| formula | symmetry | case | method | result |
|---|---|---|---|---|
| Y₄Pd₃Si (001) surface | Pmm2 | Y-terminated, with Si beneath | r2SCAN | electron work function 2.95 eV |
| chalcopyrite ZnGeAs₂ | - | oxygen on the arsenic site (O_As) | r2SCAN with HSE06 band edges | trap level E_t − E_v (0/-1) 0.45 eV; trap depth E_c − E_t (0/-1) 0.58 eV |